DFT results

Nb4AgAu5 (P4/mmm, no. 123) was studied in r2SCAN meta-GGA, where its interband part of Im ε(ω) at a photon energy of 3 eV equals 13 and its interband part of Im ε(ω) at a photon energy of 5 eV equals 7.9. Mg3Pd4Cu (R-3m, no. 166) was studied in r2SCAN meta-GGA, where its interband part of Im ε(ω) at a photon energy of 0.5 eV equals 84, its interband part of Im ε(ω) at a photon energy of 0.75 eV equals 38, its interband part of Im ε(ω) at a photon energy of 1 eV equals 22, its interband part of Im ε(ω) at a photon energy of 1.25 eV equals 13, its interband part of Im ε(ω) at a photon energy of 1.5 eV equals 14 and its interband part of Im ε(ω) at a photon energy of 2 eV equals 13. Ti2MoNi (P4/mmm, no. 123) was studied in r2SCAN meta-GGA, where its interband part of Im ε(ω) at a photon energy of 0.5 eV equals 83, its interband part of Im ε(ω) at a photon energy of 0.75 eV equals 64, its interband part of Im ε(ω) at a photon energy of 1 eV equals 46, its interband part of Im ε(ω) at a photon energy of 1.25 eV equals 33, its interband part of Im ε(ω) at a photon energy of 1.5 eV equals 29 and its interband part of Im ε(ω) at a photon energy of 2 eV equals 35. Within r2SCAN meta-GGA, YMg4S5 (I4/mmm, no. 139) is found to have an interband part of Im ε(ω) at a photon energy of 0.5 eV of 3.1, an interband part of Im ε(ω) at a photon energy of 0.75 eV of 2.3, an interband part of Im ε(ω) at a photon energy of 1 eV of 0.78, an interband part of Im ε(ω) at a photon energy of 1.25 eV of 1.9, an interband part of Im ε(ω) at a photon energy of 1.5 eV of 1.2 and an interband part of Im ε(ω) at a photon energy of 2 eV of 0.53. Within r2SCAN meta-GGA, LaPd4Ge (Cmmm, no. 65) is found to have an interband part of Im ε(ω) at a photon energy of 0.5 eV of 69, an interband part of Im ε(ω) at a photon energy of 0.75 eV of 68, an interband part of Im ε(ω) at a photon energy of 1 eV of 44, an interband part of Im ε(ω) at a photon energy of 1.25 eV of 28, an interband part of Im ε(ω) at a photon energy of 1.5 eV of 23 and an interband part of Im ε(ω) at a photon energy of 2 eV of 16. Au4Bi3Sb (Pm-3m, no. 221) was studied in r2SCAN+rVV10, where its interband part of Im ε(ω) at a photon energy of 0.5 eV equals 71, its interband part of Im ε(ω) at a photon energy of 0.75 eV equals 21, its interband part of Im ε(ω) at a photon energy of 1 eV equals 13, its interband part of Im ε(ω) at a photon energy of 1.25 eV equals 21, its interband part of Im ε(ω) at a photon energy of 1.5 eV equals 26 and its interband part of Im ε(ω) at a photon energy of 2 eV equals 27. BaCu3Zn2 (P6/mmm) was studied in r2SCAN meta-GGA, where its interband part of Im ε(ω) at a photon energy of 0.5 eV equals 45, its interband part of Im ε(ω) at a photon energy of 0.75 eV equals 35, its interband part of Im ε(ω) at a photon energy of 1 eV equals 36, its interband part of Im ε(ω) at a photon energy of 1.25 eV equals 29, its interband part of Im ε(ω) at a photon energy of 1.5 eV equals 21 and its interband part of Im ε(ω) at a photon energy of 2 eV equals 8.1. HfRhPdIn (F-43m, no. 216) was studied in r2SCAN meta-GGA, where its interband part of Im ε(ω) at a photon energy of 0.5 eV equals 42, its interband part of Im ε(ω) at a photon energy of 0.75 eV equals 29, its interband part of Im ε(ω) at a photon energy of 1 eV equals 32, its interband part of Im ε(ω) at a photon energy of 1.25 eV equals 20, its interband part of Im ε(ω) at a photon energy of 1.5 eV equals 12 and its interband part of Im ε(ω) at a photon energy of 2 eV equals 7.2. Hf2TaSi2 (P4/mbm, no. 127) was studied in r2SCAN meta-GGA, where its interband part of Im ε(ω) at a photon energy of 0.5 eV equals 46, its interband part of Im ε(ω) at a photon energy of 0.75 eV equals 33, its interband part of Im ε(ω) at a photon energy of 1 eV equals 29, its interband part of Im ε(ω) at a photon energy of 1.25 eV equals 27, its interband part of Im ε(ω) at a photon energy of 1.5 eV equals 25 and its interband part of Im ε(ω) at a photon energy of 2 eV equals 17. Tb4ZrAl15 (R-3m) was studied in r2SCAN meta-GGA, where its interband part of Im ε(ω) at a photon energy of 3 eV equals 22 and its interband part of Im ε(ω) at a photon energy of 5 eV equals 9.0. Within r2SCAN+rVV10, SrRhBi2 (Cmcm, no. 63) is found to have an interband part of Im ε(ω) at a photon energy of 3 eV of 7.5 and an interband part of Im ε(ω) at a photon energy of 5 eV of 7.8. Within r2SCAN meta-GGA, Ta6NiAl2 (P-62m) is found to have an interband part of Im ε(ω) at a photon energy of 3 eV of 18 and an interband part of Im ε(ω) at a photon energy of 5 eV of 13.